DFT results

DFT-LDA predicts that a sheet of Hf4ZrSe8Te2 (Cm) (2 layers) has a vacuum work function of 5.30 eV.
r²SCAN predicts that the Sc₅Ir₄In(101) surface (P4/mmm) (9.2 Å film) has a vacuum work function of 3.47 eV.
r2SCAN+SOC gives the NbCu₂(112̄0) surface (P6/mmm) (4.2 Å film) a vacuum work function of 4.62 eV.
r²SCAN predicts that the ZrV₄Ru₅(110) surface (P4/mmm) (6.3 Å film) has a vacuum work function of 4.56 eV.
r2SCAN+D3(BJ) predicts that the (001) surface of GaAl2PAs2 (Immm) (5.7 Å film) has a vacuum work function of 4.82 eV.
optB88-vdW gives the Y₆MnSn₂(101̄0) surface (P6̄2m) (20.9 Å film) a vacuum work function of 2.66 eV.
HSE gives the Pt₂Ni₃(101) surface (I4/mmm) (7.9 Å film) a vacuum work function of 4.57 eV.
HSE gives the Ti₆C₅(110) surface (C2/m) (4.4 Å film) a vacuum work function of 2.58 eV.
HSE gives the (001) surface of CaLaSi2 (Cmcm) (13.1 Å film) a vacuum work function of 3.68 eV.
r²SCAN gives the Mg₂Hf₂Pt₃(101̄1) surface (R3̄m) (7.8 Å film) a vacuum work function of 3.27 eV.
GGA-PBEsol gives the Hf₂ZrCoCu₂Al₃(110) surface (Amm2) (5.6 Å film) a vacuum work function of 3.89 eV.
HISS gives the RuPtNiAl₃(110) surface (P4mm) (6.4 Å film) (remark: doubtful) a vacuum work function of 4.95 eV.